Calculated properties

| Formula | Case | Functional | Remark | Result |
|---|---|---|---|---|
| cubic zinc sulfide | point defect Ag_i, most stable configuration on the diffusion path | r²SCAN | a rival form or path lies close; not checked against measurements | relaxation volume (charge +1, Fermi level at the valence band top) 20.0 Å³; relaxation volume (charge +1, Fermi level at the conduction band bottom) 29.4 Å³ |
| the gas-phase protolysis Ti(NH2)2I2 + NH3 → Ti(NH2)3I + HI | - | PBE0-D3(BJ)//ωB97X-D3(BJ) | the same calculation in ωB97M-V missed its lab check on transition metals' reaction enthalpies | reaction enthalpy at 298 K 70.3 kJ/mol |